OsCaO3 (space group I4/mcm, No. 140), uniaxial strain ∥ [110]: +2.25%, transverse dimensions constant by PET-MAD-S 1.6 (machine-learned potential) -> energy relative to the unstrained structure 4.176 meV per atom, uniaxial stress (+ tensile, − compressive) 5.027 GPa
CdHg3Te4 (space group P-4m2), +3% shear strain between [100] and [001] by PET-OMat-S (machine-learned potential) -> energy relative to the unstrained structure 2.143 meV per atom, shear stress σs 0.620 GPa
Ge3Si (space group C2/m, No. 12), +1.6% (100) biaxial strain by PBEsol -> energy relative to the unstrained structure 6.080 meV per atom, average in-plane stress (σxx + σyy)/2 (tensile > 0) 2.695 GPa
Cu2InGaO4 (space group P-3m1), +2.4% biaxial strain in the (10-10) plane by PBE+D3(BJ) -> energy relative to the unstrained structure 12.22 meV per atom, average in-plane stress (σxx + σyy)/2 (tensile > 0) 6.255 GPa
D0a Ni3Ta, uniaxially strained by -3.6% along [001] by EAM (force field) -> energy relative to the unstrained structure 10.70 meV per atom, uniaxial stress (+ tensile, − compressive) -8.229 GPa
calcite-type GaBO3, -2.4% (0001) biaxial strain by PBEsol -> energy relative to the unstrained structure 16.81 meV per atom, average in-plane stress (σxx + σyy)/2 (tensile > 0) -12.91 GPa
GeSiO4 (space group P-42_1m, No. 113), uniaxially strained by +1.5% along [001] by rigid-ion Morse (force field) -> energy relative to the unstrained structure 2.626 meV per atom, uniaxial stress (+ tensile, − compressive) 6.275 GPa
CuPt-ordered Ga2PAs (space group R3m, No. 160), uniaxial strain ∥ [0001]: +3%, transverse dimensions constant by MACE-MPA-0 (machine-learned potential) -> energy relative to the unstrained structure 8.275 meV per atom, uniaxial stress (+ tensile, − compressive) 3.877 GPa
Cu2InAlO4 (space group Imm2), +1% biaxial strain in the (100) plane by PBE -> energy relative to the unstrained structure 2.339 meV per atom, average in-plane stress (σxx + σyy)/2 (tensile > 0) 3.246 GPa
VMo3S7Se (space group Cm, No. 8), +3.38% shear deformation between [001] and [010] by PBE+D3(BJ) -> energy relative to the unstrained structure 4.940 meV per atom, shear stress σs 2.717 GPa
AlGaIn2O6 (space group P-6m2, No. 187), -1% (11-20) biaxial strain by LDA -> energy relative to the unstrained structure 2.048 meV per atom, average in-plane stress (σxx + σyy)/2 (tensile > 0) -2.945 GPa
SnSi5C6 (space group P3m1, No. 156), +0.75% (10-10) biaxial strain by r²SCAN -> energy relative to the unstrained structure 1.950 meV per atom, average in-plane stress (σxx + σyy)/2 (tensile > 0) 3.770 GPa
GaIn3N4 (space group P3m1, No. 156), (10-10) plane strained biaxially by +3.6%, remaining dimensions unchanged by vdW-DF-cx -> energy relative to the unstrained structure 33.06 meV per atom, average in-plane stress (σxx + σyy)/2 (tensile > 0) 9.104 GPa
ZnMgS2 (space group Cm, No. 8), +2.4% (001) biaxial strain by MACE-MPA-0 (machine-learned potential) -> energy relative to the unstrained structure 8.411 meV per atom, average in-plane stress (σxx + σyy)/2 (tensile > 0) 2.511 GPa
GaInMg3O6 (space group R3m, No. 160), uniaxially strained by -3% along [0001] by PBEsol -> energy relative to the unstrained structure 5.861 meV per atom, uniaxial stress (+ tensile, − compressive) -5.077 GPa
monoclinic LiBO2, uniaxially strained by -2.25% along [001] by PBEsol -> energy relative to the unstrained structure 0.983 meV per atom, uniaxial stress (+ tensile, − compressive) -0.947 GPa